MoF4 adsorbed on Mo(110) precovered with 23.2 B per nm², 1.12 nm² cell
functional: RPBE//rev-vdW-DF2
remark: the same calculation in rev-vdW-DF2 missed its lab check on clean surfaces; an adsorbed state may be short-lived; a ligand has nearly left the adsorbed molecule
binding energy to the surface (negative if bound): -2.08 eV
change in E$_{ads}$ with respect to the pristine surface (positive = less strongly bound): 0.69 eV

freestanding ZrO$_2$ membrane with (001) faces and 2 cation layers, derived from the polar oIII polymorph (Pca2_1), [001] polar axis, F⁻ ions added on the positive face and oxygen replaced with fluorine on the negative, 1 per face per 27 Å², face polarity from the unrelaxed cut
functional: r2SCAN+rVV10
remark: not checked against measurements; the film left that phase as it relaxed, and what it became depends on the search
cation layer 1 effective coordination number (layers numbered from the +P face): 4.7
cation layer 2 effective coordination number (layers numbered from the +P face): 5.8

am-SiO$_2$ with a surface OH concentration of 4.1 per nm², O atom (in a molecule with no bond to the surface; bonded to H and C; donating an H bond to O) of intact adsorbed EtCOOH, surface coverage 0.69 nm⁻²
functional: PBEsol ΔSCF on r2SCAN+rVV10 geometries
remark: not checked against measurements; one small patch, and a learned potential made the glass; the surface is metastable, as it has a lower form
core-level O 1s binding-energy shift (relative to O bonded to H and C in gaseous EtCOOH): -0.88 eV

wurtzite GaN [P63mc], Mg on Ga's site, charge 0, spin 1/2, about C1 symmetry, nucleus: Ga with 4 N at 1.90 to 1.96 Å, 1.9 Å from the atom with the most spin, mean of 2 alike
functional: PBEsol on HSE06 geometries
remark: may not be the lowest state of this charge; the cell is far too small for this state; not a gapped ground state in this method; the isotropic part lacks core polarization
isotropic hf interaction constant a of ⁶⁹Ga: -16.0 MHz
⁶⁹Ga anisotropic hyperfine parameter b (A∥ = a + 2b): -0.64 MHz

amorphous Ga-Zn oxide (Ga:Zn = 2:1), O atom (bonded to 2 Ga and 1 Zn at 1.81 to 1.96 Å), defect-free, quenched sample 1
functional: LAK on r2SCAN geometries
remark: such values missed their lab check; a learned potential made the glass
NQCC C_Q for ¹⁷O: 4.85 MHz

Gd-substituted wurtzite GaN (25% cation-site substitution), fully relaxed, single Ga$_{36}$Gd$_{12}$N$_{48}$ SQS, single domain
functional: HSE06
remark: the same calculation in r2SCAN+rVV10 missed its lab check
piezoelectric coefficient d$_{33}$: 9.2 pm/V
piezoelectric coefficient d$_{31}$: -4.2 pm/V
piezoelectric coefficient d$_{15}$: -4.7 pm/V
d$_{33,f}$ with in-plane substrate clamping, along c: 5.50 pm/V

bare Ru(0001) versus methylated amorphous SiO2 (a model of SiOCH), with 2.8 Si-CH3 and 1.4 OH per nm², initial uptake of tricarbonyl(trimethylenemethane)ruthenium after the inhibitor iodoethane (100 Pa; a layer with a one-molecule gap in each cell wherever it stays), precursor at 10 Pa
functional: transition-state theory on r2SCAN+rVV10 (no better than guessing on published processes)
remark: this method missed its lab check on sticking probabilities; first steps on ideal surfaces, not a film's selectivity; one patch of a glass that a learned potential made; the limits are for a further step that takes 1 s or no time; the slab may have a lower form; this approach missed its lab check on selectivity; uptake on Ru(0001) may be too high; uptake on SiOCH may be too low
lower limit of log10 r$_{uptake}$(Ru(0001)) − log10 r$_{uptake}$(SiOCH) at 250 °C: 9.7
lower limit of log10 r$_{uptake}$(Ru(0001)) − log10 r$_{uptake}$(SiOCH) at 350 °C: 8.9
maximum log10 ratio of uptake rates, Ru(0001) over SiOCH, at 250 °C (upper bound): 11.1
maximum log10 ratio of uptake rates, Ru(0001) over SiOCH, at 350 °C (upper bound): 12.2

aqueous cleavage of the Si-O bond of Si(OH)-O at a corner of the cube Si8O12, whose other corners bear H (a cluster model of SiO2) by HF, extra explicit waters: 3, etchant: 1 M, mechanism: associative
functional: ωB97M-V/C-PCM//B3LYP-D4
remark: this method missed its lab check; in ωB97M-V/SMD it lies below a neighboring minimum, so is no barrier from that side
G$_{rel}$ of the 1st TS (forming Si–F bond, 25 °C, zero at separated reactants): 36.4 kJ mol⁻¹